GaAlSb2 (P-4m2), interstitial B, an ordered alloy / HSE06 (remark: the guest may have taken a host atom's site) / nearest-neighbour B–Sb distance, charge state +1 2.35 Å